| compound | system | functional | remark | ¹¹⁵In NMR quadrupolar coupling parameter C_Q [MHz] |
|---|---|---|---|---|
| amorphous InGaZnO₄ (a-InGaZnO₄) | In atom (bonded to 5 O; 2.10 Å from the defect) at an O vacancy (charge +2; the missing O was bonded to 1 In, 1 Ga and 1 Zn; nearest metals In at 2.1 Å, Zn at 2.2 Å, Ga at 2.4 Å, Zn at 2.9 Å and Zn at 3.0 Å) | LAK on r²SCAN geometries | such values missed their lab check, which had only other elements; a learned potential made the glass | -216 |